Computed values

When the (100) surface of Mg2Zn3S4Se in I-4m2 (7.8 Å film) is calculated with HSE12, the electron affinity (EA) is 3.03 eV.
We ran r2SCAN meta-GGA on triclinic Ta2CoMnCa4O12 in P-1 and found that its formation energy from the elements is -2.95 eV per atom.
When indium on the cadmium site (site 1 of 4) in rhombohedral Zn3Cd4Te7 in R3m (1 in every 12 substituted) is calculated with PET-OMat-S (machine-learned potential), the energy of substitution is 0.56 eV.
We ran r2SCAN+SOC on a neutral boron antisite on the platinum site (12-fold site) in monoclinic Pt3CaB in Pm (30-atom cell, chemical potentials of the pure elements) (remark: doubtful: it includes the strain energy of another functional's geometry) and found that its formation energy E_f is 2.36 eV.